First-principles data

| Crystal | Case | Functional | Remark | Result |
|---|---|---|---|---|
| gaseous Ge(MeCp)2 | name: bis(methylcyclopentadienyl)germanium | G0W0@ωB97X-D3(BJ)//ωB97X-D3(BJ) | - | binding energy of occupied level 1 (counted from the highest, with levels of like energy grouped) 7.8 eV; binding energy of occupied level 2 (counted from the highest, with levels of like energy grouped) 9.0 eV; binding energy of occupied level 3 (counted from the highest, with levels of like energy grouped) 9.1 eV; binding energy of occupied level 4 (counted from the highest, with levels of like energy grouped) 9.4 eV; binding energy of occupied level 5 (counted from the highest, with levels of like energy grouped) 12.2 eV; binding energy of occupied level 6 (counted from the highest, with levels of like energy grouped) 12.6 eV |
| gaseous BF3(NH3) | name: amminetrifluoroboron | G0W0@ωB97X-D3(BJ)//ωB97X-D3(BJ) | - | binding energy of occupied level 1 (counted from the highest, with levels of like energy grouped) 13.8 eV; binding energy of occupied level 2 (counted from the highest, with levels of like energy grouped) 13.9 eV; binding energy of occupied level 3 (counted from the highest, with levels of like energy grouped) 14.4 eV; binding energy of occupied level 4 (counted from the highest, with levels of like energy grouped) 15.1 eV; binding energy of occupied level 5 (counted from the highest, with levels of like energy grouped) 17.5 eV; binding energy of occupied level 6 (counted from the highest, with levels of like energy grouped) 17.8 eV |
| gaseous AlMe(iPr) | name: isopropyl(methyl)aluminium | G0W0@ωB97X-D3(BJ)//ωB97X-D3(BJ) | not checked against measurements | binding energy of occupied level 1 (counted from the highest, with levels of like energy grouped) 7.2 eV; binding energy of occupied level 2 (counted from the highest, with levels of like energy grouped) 9.2 eV; binding energy of occupied level 3 (counted from the highest, with levels of like energy grouped) 9.6 eV; binding energy of occupied level 4 (counted from the highest, with levels of like energy grouped) 11.7 eV; binding energy of occupied level 5 (counted from the highest, with levels of like energy grouped) 12.0 eV; binding energy of occupied level 6 (counted from the highest, with levels of like energy grouped) 12.1 eV |
| gaseous Mn(OH)(hfac) | name: (hexafluoroacetylacetonato)(hydroxo)manganese | G0W0@ωB97X-D3(BJ)//ωB97X-D3(BJ) | not checked against measurements | binding energy of occupied level 1 (counted from the highest, with levels of like energy grouped) 10.0 eV; binding energy of occupied level 2 (counted from the highest, with levels of like energy grouped) 10.0 eV; binding energy of occupied level 3 (counted from the highest, with levels of like energy grouped) 10.3 eV; binding energy of occupied level 4 (counted from the highest, with levels of like energy grouped) 10.7 eV; binding energy of occupied level 5 (counted from the highest, with levels of like energy grouped) 10.7 eV; binding energy of occupied level 6 (counted from the highest, with levels of like energy grouped) 11.0 eV |
| gaseous Ga(AsH3) | name: (arsine)gallium | G0W0@ωB97X-D3(BJ)//ωB97X-D3(BJ) | not checked against measurements | binding energy of occupied level 1 (counted from the highest, with levels of like energy grouped) 5.5 eV; binding energy of occupied level 2 (counted from the highest, with levels of like energy grouped) 9.2 eV; binding energy of occupied level 3 (counted from the highest, with levels of like energy grouped) 9.6 eV; binding energy of occupied level 4 (counted from the highest, with levels of like energy grouped) 12.3 eV; binding energy of occupied level 5 (counted from the highest, with levels of like energy grouped) 12.8 eV; binding energy of occupied level 6 (counted from the highest, with levels of like energy grouped) 13.4 eV |
| gaseous InMe2(CF3) | name: dimethyl(trifluoromethyl)indium | G0W0@ωB97X-D3(BJ)//ωB97X-D3(BJ) | - | binding energy of occupied level 1 (counted from the highest, with levels of like energy grouped) 10.0 eV |
| gaseous Ge2H6 | name: digermane | G0W0@ωB97X-D3(BJ)//ωB97X-D3(BJ) | - | binding energy of occupied level 1 (counted from the highest, with levels of like energy grouped) 10.5 eV; binding energy of occupied level 2 (counted from the highest, with levels of like energy grouped) 12.0 eV; binding energy of occupied level 3 (counted from the highest, with levels of like energy grouped) 12.7 eV; binding energy of occupied level 4 (counted from the highest, with levels of like energy grouped) 17.5 eV; binding energy of occupied level 5 (counted from the highest, with levels of like energy grouped) 19.3 eV |
| gaseous WO2F2 | name: difluorodioxotungsten | G0W0@ωB97X-D3(BJ)//ωB97X-D3(BJ) | not checked against measurements | binding energy of occupied level 1 (counted from the highest, with levels of like energy grouped) 12.3 eV; binding energy of occupied level 2 (counted from the highest, with levels of like energy grouped) 13.5 eV; binding energy of occupied level 3 (counted from the highest, with levels of like energy grouped) 14.0 eV; binding energy of occupied level 4 (counted from the highest, with levels of like energy grouped) 14.7 eV; binding energy of occupied level 5 (counted from the highest, with levels of like energy grouped) 15.3 eV; binding energy of occupied level 6 (counted from the highest, with levels of like energy grouped) 16.3 eV |
| gaseous GeF2Cl2 | name: dichlorodifluorogermane | G0W0@ωB97X-D3(BJ)//ωB97X-D3(BJ) | - | binding energy of occupied level 1 (counted from the highest, with levels of like energy grouped) 13.0 eV; binding energy of occupied level 2 (counted from the highest, with levels of like energy grouped) 13.4 eV; binding energy of occupied level 3 (counted from the highest, with levels of like energy grouped) 13.6 eV; binding energy of occupied level 4 (counted from the highest, with levels of like energy grouped) 14.5 eV; binding energy of occupied level 5 (counted from the highest, with levels of like energy grouped) 15.5 eV; binding energy of occupied level 6 (counted from the highest, with levels of like energy grouped) 15.7 eV |
| gaseous W(CO)5(OH2) | name: aquapentacarbonyltungsten | G0W0@ωB97X-D3(BJ)//ωB97X-D3(BJ) | not checked against measurements | binding energy of occupied level 1 (counted from the highest, with levels of like energy grouped) 7.5 eV; binding energy of occupied level 2 (counted from the highest, with levels of like energy grouped) 7.9 eV; binding energy of occupied level 3 (counted from the highest, with levels of like energy grouped) 13.6 eV; binding energy of occupied level 4 (counted from the highest, with levels of like energy grouped) 13.8 eV; binding energy of occupied level 5 (counted from the highest, with levels of like energy grouped) 14.6 eV; binding energy of occupied level 6 (counted from the highest, with levels of like energy grouped) 15.4 eV |
| gaseous Hf(MeCp)2 | name: bis(methylcyclopentadienyl)hafnium | G0W0@ωB97X-D3(BJ)//ωB97X-D3(BJ) | not checked against measurements; a ground state's spin is unsure | binding energy of occupied level 1 (counted from the highest, with levels of like energy grouped) 5.2 eV; binding energy of occupied level 2 (counted from the highest, with levels of like energy grouped) 5.3 eV; binding energy of occupied level 3 (counted from the highest, with levels of like energy grouped) 8.4 eV; binding energy of occupied level 4 (counted from the highest, with levels of like energy grouped) 8.6 eV; binding energy of occupied level 5 (counted from the highest, with levels of like energy grouped) 8.9 eV; binding energy of occupied level 6 (counted from the highest, with levels of like energy grouped) 9.1 eV |
| gaseous IrCp(OH2) | name: aqua(cyclopentadienyl)iridium | G0W0@ωB97X-D3(BJ)//ωB97X-D3(BJ) | not checked against measurements; a ground state's spin is unsure | binding energy of occupied level 1 (counted from the highest, with levels of like energy grouped) 5.8 eV; binding energy of occupied level 2 (counted from the highest, with levels of like energy grouped) 6.1 eV; binding energy of occupied level 3 (counted from the highest, with levels of like energy grouped) 6.7 eV; binding energy of occupied level 4 (counted from the highest, with levels of like energy grouped) 6.9 eV; binding energy of occupied level 5 (counted from the highest, with levels of like energy grouped) 7.4 eV; binding energy of occupied level 6 (counted from the highest, with levels of like energy grouped) 7.6 eV |
| gaseous MgF(NH2) | name: amidofluoromagnesium | G0W0@ωB97X-D3(BJ)//ωB97X-D3(BJ) | - | binding energy of occupied level 1 (counted from the highest, with levels of like energy grouped) 9.3 eV |
| gaseous HfI4 | name: hafnium tetraiodide | G0W0@ωB97X-D3(BJ)//ωB97X-D3(BJ) | not checked against measurements | binding energy of occupied level 1 (counted from the highest, with levels of like energy grouped) 9.8 eV; binding energy of occupied level 2 (counted from the highest, with levels of like energy grouped) 10.7 eV; binding energy of occupied level 3 (counted from the highest, with levels of like energy grouped) 11.0 eV; binding energy of occupied level 4 (counted from the highest, with levels of like energy grouped) 11.2 eV; binding energy of occupied level 5 (counted from the highest, with levels of like energy grouped) 12.5 eV; binding energy of occupied level 6 (counted from the highest, with levels of like energy grouped) 21.0 eV |
| gaseous NbI3 | name: niobium triiodide | G0W0@ωB97X-D3(BJ)//ωB97X-D3(BJ) | not checked against measurements | binding energy of occupied level 1 (counted from the highest, with levels of like energy grouped) 7.8 eV; binding energy of occupied level 2 (counted from the highest, with levels of like energy grouped) 8.6 eV; binding energy of occupied level 3 (counted from the highest, with levels of like energy grouped) 9.7 eV; binding energy of occupied level 4 (counted from the highest, with levels of like energy grouped) 10.2 eV; binding energy of occupied level 5 (counted from the highest, with levels of like energy grouped) 10.5 eV; binding energy of occupied level 6 (counted from the highest, with levels of like energy grouped) 10.7 eV |
| gaseous Pt(NH2)(acac) | name: (acetylacetonato)(amido)platinum | G0W0@ωB97X-D3(BJ)//ωB97X-D3(BJ) | not checked against measurements | binding energy of occupied level 1 (counted from the highest, with levels of like energy grouped) 8.1 eV; binding energy of occupied level 2 (counted from the highest, with levels of like energy grouped) 8.3 eV; binding energy of occupied level 3 (counted from the highest, with levels of like energy grouped) 8.7 eV; binding energy of occupied level 4 (counted from the highest, with levels of like energy grouped) 9.6 eV; binding energy of occupied level 5 (counted from the highest, with levels of like energy grouped) 9.7 eV; binding energy of occupied level 6 (counted from the highest, with levels of like energy grouped) 11.3 eV |
| gaseous BiBr3 | name: bismuth tribromide | G0W0@ωB97X-D3(BJ)//ωB97X-D3(BJ) | - | binding energy of occupied level 1 (counted from the highest, with levels of like energy grouped) 10.2 eV |
| gaseous Zn(OAc)2 | name: bis(acetato)zinc | G0W0@ωB97X-D3(BJ)//ωB97X-D3(BJ) | - | binding energy of occupied level 1 (counted from the highest, with levels of like energy grouped) 11.0 eV |
| gaseous Zr(OMe)2 | name: dimethoxozirconium | G0W0@ωB97X-D3(BJ)//ωB97X-D3(BJ) | not checked against measurements; a ground state's spin is unsure; spin-contaminated | binding energy of occupied level 1 (counted from the highest, with levels of like energy grouped) 6.0 eV; binding energy of occupied level 2 (counted from the highest, with levels of like energy grouped) 10.8 eV; binding energy of occupied level 3 (counted from the highest, with levels of like energy grouped) 11.2 eV; binding energy of occupied level 4 (counted from the highest, with levels of like energy grouped) 14.8 eV; binding energy of occupied level 5 (counted from the highest, with levels of like energy grouped) 15.6 eV; binding energy of occupied level 6 (counted from the highest, with levels of like energy grouped) 15.6 eV |
| gaseous RhOCl | name: chlorooxorhodium | G0W0@ωB97X-D3(BJ)//ωB97X-D3(BJ) | not checked against measurements | binding energy of occupied level 1 (counted from the highest, with levels of like energy grouped) 10.2 eV; binding energy of occupied level 2 (counted from the highest, with levels of like energy grouped) 10.3 eV; binding energy of occupied level 3 (counted from the highest, with levels of like energy grouped) 11.0 eV; binding energy of occupied level 4 (counted from the highest, with levels of like energy grouped) 11.2 eV; binding energy of occupied level 5 (counted from the highest, with levels of like energy grouped) 11.7 eV; binding energy of occupied level 6 (counted from the highest, with levels of like energy grouped) 12.0 eV |
| gaseous Al(O2CH) | name: (formato)aluminium | G0W0@ωB97X-D3(BJ)//ωB97X-D3(BJ) | - | binding energy of occupied level 1 (counted from the highest, with levels of like energy grouped) 8.6 eV |
| gaseous MgCl(OSiMe3) | name: chloro(trimethylsiloxo)magnesium | G0W0@ωB97X-D3(BJ)//ωB97X-D3(BJ) | - | binding energy of occupied level 1 (counted from the highest, with levels of like energy grouped) 10.2 eV |
| gaseous TaF3(OH) | name: trifluoro(hydroxo)tantalum | G0W0@ωB97X-D3(BJ)//ωB97X-D3(BJ) | not checked against measurements | binding energy of occupied level 1 (counted from the highest, with levels of like energy grouped) 8.3 eV; binding energy of occupied level 2 (counted from the highest, with levels of like energy grouped) 13.3 eV; binding energy of occupied level 3 (counted from the highest, with levels of like energy grouped) 13.7 eV; binding energy of occupied level 4 (counted from the highest, with levels of like energy grouped) 14.8 eV; binding energy of occupied level 5 (counted from the highest, with levels of like energy grouped) 15.2 eV; binding energy of occupied level 6 (counted from the highest, with levels of like energy grouped) 15.6 eV |
| gaseous BCl2(dmp) | name: dichloro(3-dimethylaminopropyl)borane | G0W0@ωB97X-D3(BJ)//ωB97X-D3(BJ) | - | binding energy of occupied level 1 (counted from the highest, with levels of like energy grouped) 10.0 eV; binding energy of occupied level 2 (counted from the highest, with levels of like energy grouped) 10.2 eV; binding energy of occupied level 3 (counted from the highest, with levels of like energy grouped) 10.7 eV; binding energy of occupied level 4 (counted from the highest, with levels of like energy grouped) 10.9 eV; binding energy of occupied level 5 (counted from the highest, with levels of like energy grouped) 12.1 eV; binding energy of occupied level 6 (counted from the highest, with levels of like energy grouped) 12.6 eV |
| gaseous TaCl | name: tantalum monochloride | G0W0@ωB97X-D3(BJ)//ωB97X-D3(BJ) | not checked against measurements; a ground state's spin is unsure | binding energy of occupied level 1 (counted from the highest, with levels of like energy grouped) 7.1 eV; binding energy of occupied level 2 (counted from the highest, with levels of like energy grouped) 7.8 eV; binding energy of occupied level 3 (counted from the highest, with levels of like energy grouped) 8.2 eV; binding energy of occupied level 4 (counted from the highest, with levels of like energy grouped) 12.4 eV; binding energy of occupied level 5 (counted from the highest, with levels of like energy grouped) 13.5 eV; binding energy of occupied level 6 (counted from the highest, with levels of like energy grouped) 24.8 eV |
| gaseous BCl2(AsH3) | name: (arsine)dichloroboron | G0W0@ωB97X-D3(BJ)//ωB97X-D3(BJ) | not checked against measurements | binding energy of occupied level 1 (counted from the highest, with levels of like energy grouped) 6.6 eV; binding energy of occupied level 2 (counted from the highest, with levels of like energy grouped) 11.1 eV; binding energy of occupied level 3 (counted from the highest, with levels of like energy grouped) 11.3 eV; binding energy of occupied level 4 (counted from the highest, with levels of like energy grouped) 11.6 eV; binding energy of occupied level 5 (counted from the highest, with levels of like energy grouped) 12.2 eV; binding energy of occupied level 6 (counted from the highest, with levels of like energy grouped) 12.7 eV |
| gaseous PO2(OH) | name: hydroxodioxophosphorus | G0W0@ωB97X-D3(BJ)//ωB97X-D3(BJ) | - | binding energy of occupied level 1 (counted from the highest, with levels of like energy grouped) 12.6 eV; binding energy of occupied level 2 (counted from the highest, with levels of like energy grouped) 13.1 eV; binding energy of occupied level 3 (counted from the highest, with levels of like energy grouped) 13.8 eV; binding energy of occupied level 4 (counted from the highest, with levels of like energy grouped) 14.1 eV; binding energy of occupied level 5 (counted from the highest, with levels of like energy grouped) 15.1 eV; binding energy of occupied level 6 (counted from the highest, with levels of like energy grouped) 16.5 eV |
| gaseous TiMeF3 | name: trifluoro(methyl)titanium | G0W0@ωB97X-D3(BJ)//ωB97X-D3(BJ) | not checked against measurements | binding energy of occupied level 1 (counted from the highest, with levels of like energy grouped) 11.3 eV; binding energy of occupied level 2 (counted from the highest, with levels of like energy grouped) 14.7 eV; binding energy of occupied level 3 (counted from the highest, with levels of like energy grouped) 15.0 eV; binding energy of occupied level 4 (counted from the highest, with levels of like energy grouped) 15.4 eV; binding energy of occupied level 5 (counted from the highest, with levels of like energy grouped) 15.5 eV; binding energy of occupied level 6 (counted from the highest, with levels of like energy grouped) 15.9 eV |
| gaseous ZnMe(NEt2) | name: (diethylamido)(methyl)zinc | G0W0@ωB97X-D3(BJ)//ωB97X-D3(BJ) | - | binding energy of occupied level 1 (counted from the highest, with levels of like energy grouped) 7.7 eV |
| gaseous ClF | name: chlorine monofluoride | G0W0@ωB97X-D3(BJ)//ωB97X-D3(BJ) | - | binding energy of occupied level 1 (counted from the highest, with levels of like energy grouped) 12.7 eV; binding energy of occupied level 2 (counted from the highest, with levels of like energy grouped) 17.4 eV; binding energy of occupied level 3 (counted from the highest, with levels of like energy grouped) 18.5 eV |
| gaseous Nb(NtBu)F | name: (tert-butylimido)fluoroniobium | G0W0@ωB97X-D3(BJ)//ωB97X-D3(BJ) | not checked against measurements | binding energy of occupied level 1 (counted from the highest, with levels of like energy grouped) 7.2 eV; binding energy of occupied level 2 (counted from the highest, with levels of like energy grouped) 7.4 eV; binding energy of occupied level 3 (counted from the highest, with levels of like energy grouped) 9.5 eV; binding energy of occupied level 4 (counted from the highest, with levels of like energy grouped) 9.7 eV; binding energy of occupied level 5 (counted from the highest, with levels of like energy grouped) 12.2 eV; binding energy of occupied level 6 (counted from the highest, with levels of like energy grouped) 12.3 eV |
| gaseous GaBr3(thf) | name: tribromo(tetrahydrofuran)gallium | G0W0@ωB97X-D3(BJ)//ωB97X-D3(BJ) | - | binding energy of occupied level 1 (counted from the highest, with levels of like energy grouped) 10.1 eV |